First-principles data

| crystal | method | remark | valence offset (film less substrate) [eV] | conduction offset (film less substrate) [eV] |
|---|---|---|---|---|
| Pnma CaTiO3(010) on I41/amd TiO2(101), fit 3 | r2SCAN+rVV10 with HSE06 band edges | - | 1.39 | 1.72 |
| cubic NaF(100)/cubic ErNiSb(110), coincidence cell 2 | r2SCAN+rVV10 with HSE06 band edges | 4f levels left out | -6.85 | 1.58 |
| tetragonal AgLaOS(001)/cubic YN(100) | r2SCAN+rVV10 with HSE06 band edges | - | -0.582 | 0.747 |
| monoclinic ZrSe3(001)/cubic SrN2O6(100), coincidence cell 2 | r2SCAN+rVV10 with HSE06 band edges | - | 3.99 | -0.844 |
| cubic MgO(100)/hexagonal SrIn2P2(0001) | r2SCAN+rVV10 with HSE06 band edges | - | -3.27 | 2.42 |
| cubic RbBr(110)/rhombohedral RbHoSe2(10-11) | r2SCAN+rVV10 with HSE06 band edges | 4f levels left out | -2.14 | 0.653 |
| cubic InAs(100)/tetragonal Cu2ZnGeTe4(001) | r2SCAN+rVV10 with HSE06 band edges | - | -0.311 | -0.410 |
| Fm-3m RbBr(100) on Pa-3 MgTe2(100) | r2SCAN+rVV10 with HSE06 band edges | - | -1.71 | 1.91 |
| P63mc ZnO(10-10) on C2/m As2Te3(100) | r2SCAN+rVV10 with HSE06 band edges | - | -1.51 | 0.351 |
| tetragonal MgF2(100)/cubic BaSnO3(100) | r2SCAN+rVV10 with HSE06 band edges | - | -3.26 | 3.79 |
| cubic Si(110)/orthorhombic YScO3(100) | r2SCAN+rVV10 with HSE06 band edges | - | 4.31 | -0.874 |
| P42/mnm SnO2(110) on I41/amd LuVO4(100) | r2SCAN+rVV10 with HSE06 band edges | - | 0.311 | -1.26 |
| cubic Na3OCl(100)/TiO2(100) (P4_2/mnm) | r2SCAN+rVV10 with HSE06 band edges | - | 0.704 | 0.991 |
| cubic CaO(100)/trigonal BaMg2Bi2(0001), coincidence cell 2 | r2SCAN+rVV10 with HSE06 band edges | - | -3.11 | 1.63 |
| tetragonal MgF2(100)/monoclinic Zn2V2O7(021), coincidence cell 3 | r2SCAN+rVV10 with HSE06 band edges | - | -2.35 | 3.83 |
| cubic Li3NbO4(100)/monoclinic Li3TaO4(001) | r2SCAN+rVV10 with HSE06 band edges | - | -0.115 | -0.789 |
| cubic CuCl(110)/cubic GaP(110) | r2SCAN+rVV10 with HSE06 band edges | - | -0.216 | -0.0646 |
| cubic GaSb(110)/SiC(110) (F-43m) | r2SCAN+rVV10 with HSE06 band edges | - | 1.81 | 0.206 |
| orthorhombic CaTiO3(100)/cubic BeSe(110) | r2SCAN+rVV10 with HSE06 band edges | - | -3.29 | -2.70 |
| rhombohedral B6O(01-12)/rhombohedral Ga2O3(01-12) | r2SCAN+rVV10 with HSE06 band edges | - | 4.01 | 2.18 |
| Pm-3m KMgF3(100) on P4mm BaTiO3(100), fit 3 | r2SCAN+rVV10 with HSE06 band edges | - | -2.41 | 4.10 |
| cubic CuBr(110)/cubic PbTiO3(110) | r2SCAN+rVV10 with HSE06 band edges | - | 1.39 | 0.871 |
| Fm-3m KCl(110) on R-3m RbSmSe2(10-14), fit 2 | r2SCAN+rVV10 with HSE06 band edges | 4f levels left out | -3.19 | 0.896 |
| Pca21 Bi2MoO6(100) on P4mm BaTiO3(110) | r2SCAN+rVV10 with HSE06 band edges | - | -0.184 | -0.423 |